Computed values

With QSGW, we obtain for wurtzite ZnS (P63mc) a theoretical bandgap of 4.37 eV. Measurements on it find a band gap of 3.89 eV (2H).